{"formula": "CoTi4Si", "sg": "I422, no. 97", "xc": "MACE-MPA-0 (machine-learned potential)", "elastic stiffness coefficient c44 [GPa]": 42.57, "Voigt-Reuss-Hill Poisson ratio ν_VRH": 0.369, "aggregate compressional wave velocity VP [km s⁻¹]": 6.312, "S-wave velocity of the polycrystalline material [km s⁻¹]": 2.879, "Debye temperature from elastic wave velocities [K]": 392.2}